r2SCAN shifted to the HSE06 gap gives Al1 Cu1 F6 (R3̄, rhombohedral) a real part of the refractive index at 589 nm with the electric field perpendicular to c of 1.70 and a refractive index n_c at 589 nm of 1.72. r2SCAN shifted to the HSE06 gap gives BaCmSi4N7 (P63mc) a real part of the refractive index at 589 nm with the electric field perpendicular to c of 2.23 and a refractive index n_c at 589 nm of 2.24.